Formula  Space group  System  Functional  Mean isomer shift against CaSnO3 or SnO2 [mm/s]
SnPO4  P21/c  119Sn Mössbauer spectrum  r2SCAN  1.84